Task: estimate the WC result for GaAs [P63/mmc] (remark: doubtful: it includes the strain energy of another functional's geometry).
Answer: energy difference ΔE with respect to the zincblende phase 300.6 meV atom⁻¹

Q: What does PET-MAD-S 1.6 (machine-learned potential) give for MgHg2ZnTe4 [Pmm2]?
A: The E_form is -0.52 eV/atom.